Computed values

bare Mo(110) slab, reaction [C5H4N]* + HfCl4 → Cl* + [C5H4N]HfCl3* at a full inhibitor layer of pyridine (bound by pyridine → C5H4N* + ½ H2; 4.6 per nm²), 10 Pa gas pressure, 1.54 nm² cell
functional: transition-state theory on rev-vdW-DF2//r2SCAN+rVV10
remark: not checked against measurements; with estimated vibrations
Arrhenius activation energy at 250 °C, relative to the adsorbed state: 0.84 eV
decadic logarithm of the rate coefficient in s⁻¹ for reaction out of the adsorbed state at 250 °C: 5.0
log10 k_r (reverse reaction, k_r in s⁻¹) at 250 °C: 5.2
log10 of the forward rate per site in s⁻¹ at 250 °C, ignoring the reverse reaction: -6.1

amorphous InGaZnO4 (cooled at 3 K/ps), Ga atom (bonded to 4 O; 2.40 Å from the defect) at interstitial H (charge -1; as a hydroxyl; nearest metals Ga at 2.4 Å, Zn at 2.6 Å, Ga at 2.6 Å, In at 2.7 Å and In at 2.9 Å)
functional: r2SCAN meta-GGA
remark: such values missed their lab check; a learned potential made the glass; metals trap two of the electrons, and in HSE06 such forms are almost never as stable as charge +1; includes a lasting rearrangement of the glass
C_Q(⁷¹Ga): -10.6 MHz
electric-field-gradient (EFG) asymmetry η: 0.44

*CH2CNH → *CH2CN + *H on the Ni/Si-terminated NiSi(111) facet
functional: rev-vdW-DF2
remark: not checked against measurements
reaction energy for separately adsorbed reactants and products: -0.25 eV

V_Ge near the fully strained Si0.75Ge0.25/Si(001) heterointerface, in the Si0.75Ge0.25, 4.9 Å away from interface 1, site bonded to 1 germanium and 3 silicon atoms
functional: TASK
remark: one site in one model; the same calculation in HSE06 missed its lab check
energy of the 0/-1 transition level relative to the valence-band edge of Si0.75Ge0.25: 0.38 eV
energy of the -1/-2 transition level relative to the valence-band edge of Si0.75Ge0.25: 0.55 eV

Pt–Cl bond in gas-phase PtCl
functional: r2SCAN-D4//ωB97X-D3(BJ)
remark: not checked against measurements; a ground state's spin is unsure
BDE at 0 K: 3.40 eV

gas-phase ion-pair formation e⁻ + SnHMe2 → SnMe2⁺ + H⁻ + e⁻
functional: B2GP-PLYP-D3(BJ)//ωB97X-D3(BJ)
remark: not checked against measurements
0 K thermochemical threshold energy: 8.99 eV

interstitial O at the coincidence interface of RuAl(110) with N-terminated TiN(111), one solute atom per 1.64 nm², matched at 13:21 surface cells, rotated by 11.3°, TiN strained by 1.7% and -1.2%
functional: DFT (PBEsol)
remark: the same calculation in r2SCAN missed its lab check; an idealized interface, with no sites tried inside the TiN
Rice-Wang embrittlement energy per solute atom, signed negative for embrittlers and positive for cohesion enhancers, solute ending up on the RuAl fracture surface: -1.85 eV

wurtzite BeO in P63mc, no. 186, Ru_i
functional: r2SCAN with HSE06 band edges
remark: a lower state may be missing; less sure for a partly filled d or f shell; a charge may not be stable; an unsure finite-size correction; the carriers may be the host's own; the host's gap may be too narrow
charge-state transition level (4+/5+) referenced to the VBM: 0.09 eV
charge-state transition level (4+/5+) under the CBM: 9.48 eV

the reaction cyclo[C(CHC)CHCHCHCH]* → cyclo[C(CHC)CCHCHCH]* + H* on Ru(0001)
functional: rev-vdW-DF2
C-H bond length in the transition state (breaking bond): 1.68 Å
transition-state imaginary-mode wavenumber with immobile slab atoms, sign dropped: 846 cm⁻¹
net QTAIM charge on the adsorbate in the transition state: -1.06 e
ZPE difference between transition state and initial state: -0.20 eV

the aqueous cleavage of the Si-O bond of SiH-O at a corner of the cage Si4O6, whose other corners bear H (a cluster model of hydrogen silsesquioxane) by H3PO4, 3 further explicit waters, etchant at 1 mol/L, associative path
functional: ωB97M-V/SMD//B3LYP-D4
remark: this method missed its lab check
gas-phase electronic contribution to ΔG‡ at 25 °C: -75.6 kJ mol⁻¹
continuum solvation term of the activation Gibbs energy ΔG‡ at 25 °C: 61.0 kJ mol⁻¹
ΔZPE term of the free-energy barrier ΔG‡ at 25 °C: -0.3 kJ mol⁻¹
ΔH_therm contribution to ΔG‡(25 °C): -1.7 kJ mol⁻¹
−TΔ‡S (25 °C): 61.1 kJ mol⁻¹

wurtzite GaN, V_Ga, charge -1, spin 1, about Cs symmetry, nucleus: Ga with 4 N at 1.92 to 1.95 Å, 1.92 Å from the atom with the most spin, mean of 4 alike
functional: HSE06 hybrid DFT
remark: the isotropic part lacks core polarization
⁶⁹Ga principal hyperfine coupling constant (smallest in magnitude): -50.0 MHz
⁶⁹Ga principal hyperfine coupling constant (second largest in magnitude): -51.2 MHz
largest-magnitude principal value of the ⁶⁹Ga hyperfine tensor: -51.7 MHz

amorphous phase of In-Ga-Zn-O with 1:1:2 cation stoichiometry, H atom (neighbours Ga at 1.62 Å (which has 3 O), Ga at 1.78 Å (4 O); nearest O at 2.48 and 2.50 Å) at an O vacancy holding one H (charge -1; as H on metal; the missing O was bonded to 2 Ga and 1 Zn; nearest metals In at 1.8 Å, Zn at 2.1 Å, Ga at 2.7 Å, In at 3.0 Å and Ga at 3.1 Å)
functional: HSE06 on r2SCAN geometries
remark: such values missed their lab check, which had only other elements; a learned potential made the glass; it may ionize in a larger cell; metals trap two of the electrons, and in HSE06 such forms are almost never as stable as charge +1
C_Q(²H): 0.084 MHz
electric-field-gradient (EFG) asymmetry η: 0.22

adlayer of TaCp on Si-terminated TaSi2(10-12), simulation cell of 2.04 nm² in the surface plane
functional: rev-vdW-DF2
remark: the surface itself rearranges
surface work function at 2.0 adsorbates/nm²: 3.87 eV
adsorbate Bader charge, averaged over the adlayer, at 2.0 adsorbates/nm²: 0.60 e
surface work function at 2.5 adsorbates/nm²: 3.82 eV
adsorbate Bader charge, averaged over the adlayer, at 2.5 adsorbates/nm²: 0.58 e
surface work function at 2.9 adsorbates/nm²: 3.81 eV
adsorbate Bader charge, averaged over the adlayer, at 2.9 adsorbates/nm²: 0.56 e

Cu2SrSb2 in P4/nmm, no. 129, r2SCAN-optimized geometry
functional: PBEsol + Boltzmann transport with a constant mean free path
remark: the same calculation in r2SCAN missed its lab check; so anisotropic that a polycrystal's value can lie far from the mean
apparent carrier concentration from the magnitude of the mean Hall coefficient at 295 K: 1.09 ×10²² cm⁻³
Hall mobility at 295 K normalized to a 1 nm mean free path: 2.93 cm²/Vs

intermediate in the gas-phase formation of MoO2BrCl and Al(CH3)2Br from MoO2Br2 and Al(CH3)2Cl via ligand exchange, on the singlet surface, new bonds made with the old ones still present
functional: PBE0-D3(BJ)//ωB97X-D3(BJ)
remark: not checked against measurements
H(298 K) − ΣH(free reactants, 298 K): -45.9 kJ mol⁻¹

Zn atom occupying the B lattice site of a freestanding h-BN single layer
functional: rev-vdW-DF2
remark: such values missed their lab check
charge-state transition level (0/+) referenced to the VBM: -0.46 eV
CTL (+1/0) w.r.t. vacuum: -6.43 eV
charge-state transition level (-/0) referenced to the VBM: 1.38 eV
CTL (0/-1) w.r.t. vacuum: -4.59 eV